Computed values

| Compound | Space group | Theory | Remark | Formation energy [eV/atom] |
|---|---|---|---|---|
| KNaCu2Te2 | P-3m1 | r2SCAN+SOC | doubtful: it includes the strain energy of another functional's geometry | -0.65 |